{"compound": "monoclinic Ti₃ZrCrN₅", "space_group": "Cm", "method": "optB86b-vdW", "remark": "doubtful: it includes the strain energy of another functional's geometry", "energy of mixing ΔE_mix (reference states: Ti₃Cr₂N₅ and Ti₃Zr₂N₅, both in space group C2/m) [meV atom⁻¹]": 25.19}